Calculations on hcp Y (P63/mmc) with r2SCAN yield a density of states within about 0.2 eV of the Fermi level of 1.847 states/eV per atom.

Calculations on FeCoNb2O8 (Cm) with PBE+U yield a largest spin moment on one atom of 4.280 μB.